Simulation summary

At the r²SCAN level, La2Ni2Y3 [#12] (remark: metallic, and in good metals electrons carry most of the heat) shows a K/μ of 2.04, a longitudinal speed of sound of 3.42 km s⁻¹, a S-wave velocity V_S of 1.86 km s⁻¹, an average sound velocity of 2.08 km s⁻¹, a Θ_D of 206 K and a glass limit of κ_lat of 0.44 W m⁻¹ K⁻¹.
At the r2SCAN+rVV10 level, Ba2K3S6U [#12] shows a K/μ of 1.71, a longitudinal speed of sound of 3.95 km s⁻¹, a S-wave velocity V_S of 2.26 km s⁻¹, an average sound velocity of 2.51 km s⁻¹, a Θ_D of 241 K and a glass limit of κ_lat of 0.49 W m⁻¹ K⁻¹.